Computed values

optB88-vdW//rev-vdW-DF2 predicts that the reaction Ta(CH3)3Cl2(g) + 4 [Al(CH3)2Cl]2(g) → Al3Ta(s) + 5 Al(CH3)Cl2(g) + 14 CH3(g) (remark: this method missed its lab check, putting depositions too far uphill) has an electronic contribution to the reaction energy of 28.86 eV, a ΔG_rxn (200 °C, each gas at 1 bar) of 17.59 eV, a ΔG_rxn (300 °C, each gas at 1 bar) of 15.56 eV and a ΔG_rxn (400 °C, each gas at 1 bar) of 13.55 eV. vdW-DF2 predicts that tBuCOOH adsorbed on Co(0001), with a full layer of H in fcc hollows (1.19 intact molecules per nm²) (remark: not checked against measurements) has an E_ads (negative for stable adsorption) of -0.41 eV. LAK on r²SCAN geometries gives an In atom (bonded to 5 O; 2.64 Å from the defect) at an O vacancy holding one H (charge +1; as H on metal; the missing O was bonded to 3 In; nearest metals In at 2.1 Å, In at 2.2 Å, In at 2.6 Å, Zn at 3.3 Å and Zn at 3.5 Å) in amorphous In-Ga-Zn oxide (In:Ga:Zn = 3:1:2) (remark: such values missed their lab check, which had only other elements; a learned potential made the glass) a ¹¹⁵In NMR quadrupolar coupling parameter C_Q of -191 MHz. r²SCAN+rVV10 predicts that a single S atom adsorbed on Mo(110) has a distance to the closest Mo atom at the energetically most favorable site of 2.39 angstrom, an adatom z coordinate at its ground-state site, with the clean surface's topmost atom at z = 0 of 1.71 angstrom, a Bader charge at the most stable site of -0.91 e and an abs(ms) of the adatom from Hirshfeld partitioning, lowest-energy adsorption site of 0.00 μ_B. optB88-vdW//rev-vdW-DF2 gives CH₃C adsorbed on Ir(211) (A = 1.09 nm²) a ΔEf per adsorbate at 8.2 nm^-2 vs. CH₄(g) and H₂(g), mean of 1.08 eV, a ΔEf per adsorbate at 9.1 nm^-2 vs. CH₄(g) and H₂(g), mean of 1.23 eV and a ΔEf per adsorbate at 11.0 nm^-2 vs. CH₄(g) and H₂(g), mean of 1.55 eV. RPBE on r²SCAN+rVV10 geometries predicts that one Mn atom on free-standing graphene with a divacancy rebuilt as three pentagons and three heptagons (remark: the same calculation in r2SCAN+rVV10 missed its lab check) has an E_sheet + E_free atom − E_sheet+atom at the most stable site of 0.96 eV and an energy of the most strongly bound site measured from the adatom state on the pristine sheet of -1.19 eV. optB88-vdW//rev-vdW-DF2 gives ligand dissociation Al(CH₂CHCH₂)(N(CH₃)₂)* → Al(CH₂CHCH₂)* + N(CH₃)₂* on the Al/Rh-terminated (110) facet of RhAl (remark: this method puts whole depositions too far uphill) a ΔE_rxn (species adsorbed separately) of 0.70 eV. scalar-relativistic CCSD(T) gives the Be + Cl system (two neutral atoms in free space) (lowest state found, head-on (180° c.m. scattering), c.m. energies) (remark: not checked against measurements) a distance of closest approach r0 at E = 1000 eV of 0.2647 angstrom and a distance of closest approach r0 at E = 3000 eV of 0.1424 angstrom. B2GP-PLYP-D3(BJ)//ωB97X-D3(BJ) gives dissociative electron capture by gaseous SeOBr₂ to give SeOBr⁻ and atomic bromine (remark: not checked against measurements; a ground state's spin is unsure) a thermochemical onset at 0 K of -0.61 eV. PBEsol on r²SCAN+rVV10 geometries gives Li in place of Zn at the 180° domain wall on (10-10) in wurtzite ZnO (the zigzag inversion boundary IDB*, charge -1, one defect per 101 Å² of wall, wall moving held flat) (remark: not checked against measurements; uncorrected for its images' field, which can attract the wall) an activation energy for the domain wall to step through the defect (easier direction) of 1.368 eV, an energy barrier for the domain wall to step through the defect in the harder direction of 1.481 eV, a largest overall uphill energy for the domain wall to get past the defect, easier of the two directions of 1.520 eV and a highest overall energy barrier for domain-wall motion past the defect in the harder direction of 1.525 eV. DFT-r2SCAN gives Pca2₁ HfO₂ with Si on 3.12% and Sn on 3.12% of the cation sites (zero stress, one Hf₃₀SiSnO₆₄ special quasirandom structure (SQS)) (remark: not checked against measurements) a computed band-gap energy (counting any defect levels) of 4.54 eV. r²SCAN+rVV10 gives polar o-Hf₀.₅Zr₀.₅O₂ co-doped with cation-site Ta (6.25%) and anion-site N (3.12%) (stress-free, one SQS (Hf₁₅Zr₁₅Ta₂O₆₂N₂), homogeneous switching, polar layers become spacers and spacers become polar) (remark: not checked against measurements; another path to the same state is lower) an activation barrier for ferroelectric switching of 92.2 meV per formula unit. r²SCAN-D4//ωB97X-D3(BJ) gives gaseous WOF4(NHMe2) (name: (dimethylamine)tetrafluorooxotungsten) (remark: not checked against measurements) a vertical IE of 10.52 eV, an adiabatic IP (cation fragments into a weakly bound complex) of 8.81 eV, a vertical electron affinity EA_v of 0.92 eV, an electron affinity E(optimized neutral) − E(optimized anion) of 1.44 eV and an E(neutral) − E(anion) at the anion's equilibrium geometry of 2.04 eV. ωB97M-V/C-PCM//B3LYP-D4 gives the aqueous cleavage of the Ta-O bond of TaO(OH)2-OTaO(OH)2 (a cluster model of Ta2O5) by H2PO4⁻ (3 further explicit waters, etchant at 1 mol/L, an alternative to the lowest path found, a path on which the metal first binds the new group) (remark: this method missed its lab check; rough, as a constrained structure stands in for a saddle; the metal has fewer neighbors than in many solids, so may react far more easily than its film; the metal may hold too few waters; ωB97M-V's barriers on metals are below measured ones; forms with a further bridge, which can be much lower, were left out) a ΔG‡ at 25 °C (maximum rise in G from the reactants or any prior minimum) of 106.2 kJ/mol. RPBE on rescaled r²SCAN geometries gives a suspended 1.21 nm diameter [2-1-10]-oriented nanowire of Ru in P6₃/mmc, No. 194 (23 atoms/cell, 300 K, I ∥ wire axis) (remark: not checked against measurements; functionals differ widely on its moments; its moments gain little, and may vanish with more k-points) a ballistic conductance Gb with EF shifted by -0.2 eV of 19.6 G₀, a ballistic conductance Gb with EF shifted by -0.1 eV of 19.5 G₀, a ballistic conductance Gb with EF shifted by +0.1 eV of 22.0 G₀ and a ballistic conductance Gb with EF shifted by +0.2 eV of 23.1 G₀. B2GP-PLYP-D3(BJ)//ωB97X-D3(BJ) gives the gas-phase dissociative electron attachment e⁻ + Al(Me-amd) → Al⁻ + Me-amd (Me-amd: N,N'-dimethylacetamidinato) (remark: not checked against measurements) a thermochemical onset at 0 K of 4.15 eV. DFT-r2SCAN gives a carbon-on-aluminum substitution adjacent to a magnesium-on-aluminum substitution in sapphire (Al₂O₃) (C1 geometry, q = 0) an average C–O bond length over 3 bonds to the defect C of 1.296 angstrom and a net μ_spin of 0 μ_B. DFT-PBEsol gives the 180° domain wall on the (100) plane in tetragonal KNbO₃ (under -2% biaxial strain in the plane normal to the polar axis) (remark: not checked against measurements; the path didn't fully converge) an energy barrier for domain-wall motion by one step, per unit area of 170.7 mJ/m². DFT-PBEsol predicts that wurtzite AlN co-doped with Ca (8.33% of cation sites) and Zr (8.33% of cation sites) (fully relaxed, single Al₄₀Ca₄Zr₄N₄₈ SQS, single domain) (remark: not checked against measurements) has an elastic constant C11 of 307 GPa, an elastic constant C12 of 135 GPa, an elastic constant C13 of 116 GPa, an elastic constant C33 of 263 GPa and an elastic constant C44 of 91 GPa. r²SCAN-D4//ωB97X-D3(BJ) predicts that the gas-phase dissociation BMe3(NMe3) → BMe2(NMe3) + CH3 (remark: not checked against measurements) has a ΔE_diss(0 K) of 3.65 eV. rev-vdW-DF2 predicts that the reaction Mo(CH3C(CH2)(CH3)N)((CH3)3CN)(N(CH3)2)2* → Mo((CH3)3CN)(N(CH3)2)2* + CH3C(CH2)(CH3)N* on Si-terminated hexagonal MoSi2(10-11) (remark: this method puts whole depositions too far uphill) has a ΔE_rxn (species adsorbed separately) of -0.64 eV. r²SCAN with HSE06 band edges gives cobalt in an interstitial position in wurtzite BeO in P6₃mc, No. 186 (best-case growth conditions for incorporation, μ_Co = 0 eV with the elemental standard state as zero) (remark: a lower state may be missing; the guest may have taken a host atom's site; not checked against measurements) an E_form at the VBM (q = +2) of -0.01 eV. scalar-relativistic r²SCAN predicts that the C + Br system (two neutral atoms in free space) (lowest-energy state found, separate α and β spatial orbitals) has an expectation value of the S² operator with the atoms 0.4 Å apart of 3.75, an expectation value of the S² operator with the atoms 0.45 Å apart of 3.75, an expectation value of the S² operator with the atoms 0.5 Å apart of 3.75, an expectation value of the S² operator with the atoms 0.6 Å apart of 3.75, an expectation value of the S² operator with the atoms 0.7 Å apart of 3.76 and an expectation value of the S² operator with the atoms 0.8 Å apart of 0.76. DFT-r2SCAN predicts that wurtzite AlN with Lu on 33.3% of the cation sites ((0001) film at 0% biaxial strain, one quasi-random Al32Lu16N48 cell, uniform polarization reversal through the layered hexagonal structure) (remark: not checked against measurements) has an activation barrier for ferroelectric switching of 324.0 meV per formula unit, a ΔE(reversed − initial), same dopant site occupancy of 2.0 meV per formula unit and a spontaneous polarization Ps (half the switched charge along c) of 109.4 μC/cm2. DFT-PBEsol predicts that chlorine in an interstitial position in cubic BAs in F-43m, No. 216 (lowest-energy structure on the migration pathway) (remark: not checked against measurements) has a trace of the relaxation volume tensor for q = +1, EF at the VBM of 23.1 Å3 and a ΔV_rel (q = +1, EF = EC) of 22.0 Å3. r²SCAN+rVV10 gives a surface O atom (bonded to Si, and to Hf of the adsorbate; 0.2 Å above the adsorbate-free surface's top heavy atom) beside reacted Hf(NEtMe)4 (turned into C12H33HfN4 (with H from the slab, on O)) on Si(100)-(2×1) with one OH and one H coadsorbed on each dimer in a non-alternating arrangement along the row (adsorption density 0.42 nm⁻²) (remark: other products may be lower) an internuclear distance of the oxygen-silicon bond of 1.62 angstrom and a length of the O-Hf bond to the adsorbed species of 2.06 angstrom. rev-vdW-DF2 on r²SCAN+rVV10 geometries gives one Ru atom on free-standing monolayer 1H-WS2 with one W vacancy (remark: not checked against measurements; leaving the opening costs more) a barrier to cross the sheet from its most stable binding site of 5.01 eV. DFT-r2SCAN predicts that an In atom (bonded to 5 O; 3.98 Å from the defect) at an O vacancy holding one H (charge -1; as H on metal; the missing O was bonded to 3 In and 1 Ga; nearest metals Ga at 1.7 Å, In at 1.8 Å, In at 2.5 Å, Ga at 3.6 Å and Ga at 3.7 Å) in amorphous InGaO_x (In/Ga = 1/1) (remark: such values missed their lab check, which had only other elements; a learned potential made the glass; metals trap two of the electrons, and in HSE06 such forms are almost never as stable as charge +1) has a ¹¹⁵In NMR quadrupolar coupling parameter C_Q of -376 MHz and an EFG asymmetry parameter η of 0.68. PBEsol + non-self-consistent spin-orbit coupling on rescaled r²SCAN geometries predicts that a suspended 0.74 nm diameter [010]-oriented nanowire of IrSi in Pnma, No. 62 (longitudinal transport at 300 K, one 10-atom Ir₅Si₅ unit per period) (remark: not checked against measurements; functionals differ widely on its moments; its moments gain little, and may vanish with more k-points) has a ballistic conductance of 3.43 G₀, a ballistic conductance normalised to cross-sectional area of 0.615 ×10¹⁵ S/m², a ballistic conductance per area normalized to the bulk value of 0.905 and a conductivity relative to bulk at the same constant relaxation time of 0.538. LAK + defect scattering theory gives Al on Pt's site in PtAl in P213 (remark: not checked against measurements; only the initial slope, as a whole at.% may add far less; may not be converged with the cell's size) a dρ_0/dc (c → 0) of 57.0 μΩ cm per at.%. r²SCAN-D4//ωB97X-D3(BJ) gives the gas-phase dissociative electron attachment e⁻ + Ge(CH2Ph)Cl3 → Ge(CH2Ph)Cl2⁻ + Cl (remark: not checked against measurements) a thermochemical onset at 0 K of 0.89 eV. transition-state theory on ωB97M(2)//PBE0-D3(BJ) gives the gas-phase reaction CoHCl → Co + HCl (remark: not checked against measurements) a log10(k∞/s⁻¹) at 200 °C of -11.0, a log10(k∞/s⁻¹) at 300 °C of -6.7 and a log10(k∞/s⁻¹) at 400 °C of -3.7.